bare Cu2O(111), reaction ZnEt2 → ZnEt* + Et* (dissociative adsorption), 1.24 nm² surface cell by r²SCAN+rVV10 (remark: the reference surface relaxed to a lower form; charges from the smooth valence density) → total Bader charge of the atoms that came from the gas (at the transition state) 0.24 e, total Bader charge of the atoms that came from the gas (with the products adsorbed) 0.30 e
bare InAs(110), etch step *AsH + HF(g) → F (on 1 In) + *AsH-H (HF splitting its H-F bond; once the site has reacted with 1 HF), 1.57 nm² cell by r²SCAN+rVV10 (remark: the saddle covers only a later part of the step; charges from the smooth valence density) → total Bader charge of the atoms that came from the gas (at the transition state) -0.52 e
a-SiO2 slab carrying 1.4 free OH per nm² of surface, etch step (*O)3Si(OH) + H2O(g) → (*O)2Si(OH)2 + *OH (H2O breaking the Si-O back bond, with a neighbouring group of the surface as the proton's relay), Si center with Si-O distances of 1.62, 1.63, 1.65 and 1.66 Å before reaction, 1.63 Å bond cleaved, 1.45 nm² simulation cell by r²SCAN+rVV10 (remark: one patch of a glass that a learned potential made; one site of one small amorphous model; other bonds change too; the surface is metastable, as it has a lower form; charges from the smooth valence density) → total Bader charge of the atoms that came from the gas (with the products adsorbed) -0.15 e
clean m-HfO2(-111), reaction SiH3(NSi2H6) → SiH3* + NSi2H6* (dissociative adsorption), 1.31 nm² surface cell by r²SCAN+rVV10 (remark: charges from the smooth valence density) → total Bader charge of the atoms that came from the gas (at the transition state) 0.12 e, total Bader charge of the atoms that came from the gas (with the products adsorbed) 0.18 e
bare α-Al2O3(0001), reaction Ta(NMe2)5 → Ta(NMe2)4* + NMe2* (dissociative adsorption), 1.37 nm² surface cell by r²SCAN+rVV10 (remark: charges from the smooth valence density) → total Bader charge of the atoms that came from the gas (with the products adsorbed) -0.15 e
GaN(10-10) passivated with a single NH2 on every outermost Ga and a single H on every outermost N, etch step *NH + HBr(g) → Br (held as an anion, near the surface but with no covalent bond to it) + *NH-H (HBr splitting its H-Br bond), 0.99 nm² supercell by r²SCAN+rVV10 (remark: the saddle covers only a later part of the step; the saddle may be that of another motion; charges from the smooth valence density) → total Bader charge of the atoms that came from the gas (at the transition state) -0.23 e
unpassivated β-Ga2O3 (010) surface, etch step CF3I(g) → CF3 (on 1 O) + I (on 2 Ga), with the surface's Ga-O formed, and Ga-O and Ga-O parted (CF3I breaking its C-I bond), 1.37 nm² supercell by r²SCAN+rVV10 (remark: the surface is metastable, as it has a lower form; charges from the smooth valence density) → total Bader charge of the atoms that came from the gas (at the transition state) 0.17 e, total Bader charge of the atoms that came from the gas (with the products adsorbed) 0.27 e